DFT results

Q: What does DFT-r2SCAN give for a (010)-oriented monoclinic Ca₃Ru₂O₇ surface [P2/c] (outermost layer 2 O, subsurface O)?
A: The azimuthally averaged tensile surface stress is 1.3 N/m.